First-principles data

Compound & Symmetry & Theory & Result & measured \\
\hline
PbC6ClF & P1 & r2SCAN+rVV10 & bulk modulus 87 GPa & - \\
rocksalt NaCl & - & PBE & density 2.10 g/cm³; energy above competing phases -657 meV/atom; cohesive energy 3.10 eV/atom & density = 2.16 g/cm³ (300 K), cohesive energy = 3.19 eV per atom \\
Cs2NaIrF6 & Fm-3m & r2SCAN+rVV10 & volume 16 Å³ per atom & - \\
monoclinic Li$_{2}$HfO$_{3}$ & C2/c, no. 15 & r2SCAN0 & net magnetic moment 0.0 μB per atom & - \\